Simulation summary

formula; space group; system; theory; result; measured
BiSb3Se3Te3; R3m; at 4.5 GPa; DFT-LDA; cell volume per atom 26.7 A^3/atom; -
wurtzite InAs; P63mc; same cell size and shape as InP; MACE-MPA-0 (machine-learned potential); "G_H 19.59 GPa; Hill-averaged Young's modulus 54.43 GPa; second-order elastic constant C11 108.4 GPa; second-order elastic constant C12 78.59 GPa; second-order elastic constant C13 56.31 GPa; second-order elastic constant C33 140.0 GPa"; unstrained InAs (F-43m): shear modulus 28 GPa, Young's modulus 76 GPa (polycrystal)
Cd3Zn3S4Se2; P3m1; -; DFT (PBE); E_f -0.67 eV atom⁻¹; -
GeSi2N4; R3m; +1.5% uniaxial strain along [0001]; DFT (PBE); "unit cell dimension a 5.611 angstrom; c-axis length 14.05 angstrom; calculated density 4.807 g/cc; average nearest-neighbor distance ⟨d_NN⟩ 1.867 angstrom; minimum first-shell distance around Si 1.808 angstrom; first-shell Si bond distance (max.) 1.947 angstrom"; -